Calculated properties

oxygen vacancy (V_O) close to the interface between amorphous Al2O3 and amorphous InGaZn4O7, 2.2 Å from interface 1 in a-InGaZn4O7, coordinated by 4 Zn
functional: HISS
remark: one site in one model; a metastable level in HSE06; the same calculation in HSE06 missed its lab check
Fermi level above the amorphous InGaZn4O7 VBM at which charge states +1 and 0 have equal formation energy: 2.25 eV